DFT results

* corundum (Al2O3), Y substituting for Al (Y_Al), charge +1, spin 1/2, about C1 symmetry, nucleus: Al with 6 O at 1.84 to 1.98 Å, 1.88 Å from the atom with the most spin: r²SCAN on HSE06 geometries quadrupole coupling constant C_Q(²⁷Al) -1.80 MHz, atomic spin population (Voronoi partitioning) -0.006 electrons